Simulation summary

When SiCl2SiCl3(ads) on Si-terminated MoSi2(112), tetragonal phase is calculated with rev-vdW-DF2, the net Bader charge on the adsorbate is -0.29 e, the work function change on adsorption (one adsorbate per 1.24 nm²) is 0.43 eV and the highest harmonic wavenumber of the adsorbate is 573 cm-1. We ran r²SCAN on a Zn atom (bonded to 4 O; 3.55 Å from the defect) at an O vacancy (charge +2; the missing O was bonded to 3 In and 1 Ga; nearest metals In at 2.2 Å, Ga at 2.2 Å, In at 2.4 Å, In at 2.9 Å and Zn at 3.5 Å) in am-InGaZnO4 (remark: not checked against measurements; a learned potential made the glass; without the cell's charged background, about 0.2 eV higher per unit of positive charge; with the core hole its sign may differ) and found that its initial-state Zn 1s binding-energy shift (relative to its element's mean in the defect-free film) is 0.41 eV and its initial-state Zn 1s binding-energy shift (relative to the same atom without the defect) is 0.19 eV.